Calculated properties

Ba2Hf3O8 [C2/m] by HSE06 => optical dielectric constant 3.43, refr. index 1.85, birefringence Δn 0.105, below-bandgap Fresnel reflectance 0.089, electronic polarizability volume 22.8 Å³ per formula unit
cubic antiperovskite BiCa3N by r2SCAN => optical dielectric constant 9.67, lattice contribution to the permittivity ε_latt 14.4, refr. index 3.11, birefringence Δn 0.000, below-bandgap Fresnel reflectance 0.264, electronic polarizability volume 20.7 Å³ per formula unit
ZnAgSr2F8 [P-1, no. 2] by HSE06 => optical dielectric constant 2.33, refr. index 1.53, birefringence Δn 0.129, below-bandgap Fresnel reflectance 0.044, electronic polarizability volume 13.2 Å³ per formula unit
TiZr2Pb3O9 [P3m1, no. 156] by HSE06 => optical dielectric constant 5.48, refr. index 2.34, birefringence Δn 0.069, below-bandgap Fresnel reflectance 0.161, electronic polarizability volume 29.9 Å³ per formula unit
YTaP2O12S [Cc, no. 9] by HSE06 => optical dielectric constant 2.64, refr. index 1.62, birefringence Δn 0.022, below-bandgap Fresnel reflectance 0.057, electronic polarizability volume 22.1 Å³ per formula unit
Ca2SnTe3 [Immm] by r²SCAN and r²SCAN+rVV10 => optical dielectric constant 10.9, lattice contribution to the permittivity ε_latt 36.1, refr. index 3.30, birefringence Δn 0.963, below-bandgap Fresnel reflectance 0.286, electronic polarizability volume 35.4 Å³ per formula unit
HfFeF6 [Immm, no. 71] by PBEsol+U => optical dielectric constant 2.19, lattice contribution to the permittivity ε_latt 3.90, refr. index 1.48, birefringence Δn 0.008, below-bandgap Fresnel reflectance 0.038, electronic polarizability volume 9.12 Å³ per formula unit
NaBS2O8 [P2/c] by HSE06 => optical dielectric constant 2.18, refr. index 1.48, birefringence Δn 0.064, below-bandgap Fresnel reflectance 0.037, electronic polarizability volume 10.3 Å³ per formula unit
calcium orthogermanate [Fddd, no. 70] by HSE06 => optical dielectric constant 2.97, refr. index 1.72, birefringence Δn 0.017, below-bandgap Fresnel reflectance 0.071, electronic polarizability volume 9.24 Å³ per formula unit
AgSnF6 [P-1] by PBEsol+U => optical dielectric constant 2.80, lattice contribution to the permittivity ε_latt 3.30, refr. index 1.67, birefringence Δn 0.227, below-bandgap Fresnel reflectance 0.064, electronic polarizability volume 10.8 Å³ per formula unit
tetragonal SrSnO3 [I4/mcm] by HSE06 => optical dielectric constant 3.79, refr. index 1.95, birefringence Δn 0.017, below-bandgap Fresnel reflectance 0.103, electronic polarizability volume 7.62 Å³ per formula unit
AsS5F [P1, no. 1] by HSE06 => optical dielectric constant 4.94, refr. index 2.22, birefringence Δn 0.489, below-bandgap Fresnel reflectance 0.144, electronic polarizability volume 21.6 Å³ per formula unit
CdGeN2 [I-42d] by r2SCAN => optical dielectric constant 6.28, lattice contribution to the permittivity ε_latt 5.42, refr. index 2.51, birefringence Δn 0.021, below-bandgap Fresnel reflectance 0.185, electronic polarizability volume 7.95 Å³ per formula unit
Mn4MgO8 [Pc, no. 7] by HSE06 => optical dielectric constant 4.88, refr. index 2.21, birefringence Δn 0.194, below-bandgap Fresnel reflectance 0.142, electronic polarizability volume 19.3 Å³ per formula unit
ZrCu2SeS2 [C2/m, no. 12] by HSE06 => optical dielectric constant 7.81, refr. index 2.80, birefringence Δn 0.371, below-bandgap Fresnel reflectance 0.224, electronic polarizability volume 20.1 Å³ per formula unit
Zn3Sr4F14 [P-62m, no. 189] by r2SCAN (remark: has imaginary modes) => optical dielectric constant 2.33, lattice contribution to the permittivity ε_latt 8.96, refr. index 1.53, birefringence Δn 0.005, below-bandgap Fresnel reflectance 0.043, electronic polarizability volume 20.7 Å³ per formula unit